Simulation summary

crystal  symmetry  case  theory  remark  result
Sn₄Ag  C2/m, monoclinic  neutral vacancy on the Ag sublattice (VAg), 30-atom cell, Sn-rich  DFT (LDA)  -  formation energy E_f 0.79 eV
Y₂Ge₃N₄O₃  -  (100)-oriented film, about 8 Å thick (on the ordered crystal's own axes)  DFT-PBEsol  -  ionization energy 4.75 eV
WTaSi₄(101) surface  P4/mmm, tetragonal  12.0 Å film  DFT (LDA)  -  density of electronic states g(E) within roughly 0.2 eV on either side of the Fermi level 0.443 states/eV per atom
ordered Cd₁.₅Hg₂.₅BeSTe₄  Pm, monoclinic  -  r2SCAN0  doubtful: it includes the strain energy of another functional's geometry  formation energy referenced to the R3m phases of Cd₄BeSTe₄ and Hg₄BeSTe₄ -4.965 meV atom⁻¹